Formula	Space group	Theory	Result
TlCs4SbCl12	I41/amd, No. 141	r2SCAN+rVV10	volume 30 Å³/atom
CaBa2	R-3m, No. 166	DFT (r2SCAN)	width of the photon-energy range with hyperbolic dispersion 0.00 eV; average interband contribution to Im(ε) in the 800–2500 nm range 26
Na5KP2	Immm, No. 71	r2SCAN + spin-orbit coupling	spin-orbit-induced spin splitting in the valence band 0.00 meV; coefficient α of the SOC-induced valence-band spin splitting 0.00 eV Å; SOC-induced conduction-band spin splitting 0.00 meV; linear spin-splitting coefficient of the conduction band 0.00 eV Å
Tl2PbTe2	R-3m	r2SCAN+rVV10	mean Bader basin volume V_Bader of Tl 31.1 Å^3; mean Bader basin volume V_Bader of Pb 27.8 Å^3; mean Bader basin volume V_Bader of Te 40.9 Å^3
InZnAu5	Cmcm, No. 63	DFT (r2SCAN)	Re(ε) at 633 nm -18; absorptive part ε2 of the complex permittivity for 633 nm light 18
Sc4NS	C2/m, No. 12	hybrid DFT (HSE06)	calculated VBM–CBM gap 0.0 eV
Pd2Ni	C2/m, No. 12	DFT (r2SCAN)	modulus of rigidity (G) 59.9 GPa; Young's modulus 161 GPa; ν 0.35; ρ 10.9 g/cc; B 174 GPa; universal anisotropic index 0.78
Rh3ScGe2	P63/mmc, No. 194	DFT (r2SCAN)	volume-normalized absorption cross section of a small nanosphere in water (400–700 nm) 14 μm²/μm³; volume-normalized absorption cross section of a small nanosphere in water (700–1350 nm) 5.9 μm²/μm³